First-principles data

rev-vdW-DF2 run on α-cristobalite SiO₂(101) surface with 4.9 single silanol groups per nm², band of the bend of OH bonded to Si (mixed with the Si-O stretch of OH bonded to Si; the lower in wavenumber of 2 such; one mode per cell) at the reacting site before the step O-HfCl3* + tBuOH → O-HfCl2(OtBu)* + HCl (earlier: HfCl4 binds at O-H and loses Cl as HCl), lateral cell size 1.6 nm² (remark: not checked against measurements) finished: surface-normal component of the infrared intensity per cell = 88 km/mol
r2SCAN+rVV10 run on dimerized Si(100)-(2×1) slab with one Si–OH and one Si–H bond per dimer (all Si–OH on the same side of the row), band of the symmetric C-H stretch of CH2 bonded to C and N (the higher in wavenumber of 2 such; one mode per cell) at the reacting site after the step O-H* + Hf(NEtMe)4 → O-Hf(NEtMe)3* + HNEtMe, lateral cell size 1.2 nm² (remark: not checked against measurements; the product may have lower forms) finished: surface-normal component of the infrared intensity per cell = 7.9 km/mol
r2SCAN+rVV10 run on adsorbate-free Ru(0001), band of the rock of CH3 bonded to Si (mixed with the rock of CH3 bonded to Ru and Si; one mode per cell) at the reacting site before the step Cl* + SiMe3* → SiMe3Cl (earlier: SiMe3Cl dissociates at its bond to Cl), lateral cell size 1.0 nm² (remark: not checked against measurements) finished: surface-normal component of the infrared intensity per cell = 0.2 km/mol
DFT-PBEsol run on AlN(10-10), with one NH2 on each top Al and one H on each top N, band of the Al-N stretch of NH2 bonded to Al and Hf (one mode per cell) at the reacting site after the step N-H* + Hf(NMe2)4 → N-Hf(NMe2)3* + HNMe2, 0.9 nm² cell (remark: not checked against measurements; the product may have lower forms) finished: surface-normal component of the infrared intensity per cell = 17 km/mol